Simulation summary

With DFT-LDA, we obtain for orthorhombic tungsten diphosphide (+2.4% uniaxial strain along [100], other dimensions held) a near-Fermi-level density of states (DOS, window half-width ≈ 0.2 eV) of 0.191 states/eV per atom and a uniaxial stress (tension positive) of 8.064 GPa.
With revTPSS, we obtain for TiNb5CN5 (P3m1, no. 156) (at 8 GPa) a near-Fermi-level density of states (DOS, window half-width ≈ 0.4 eV) of 0.414 states/eV per atom.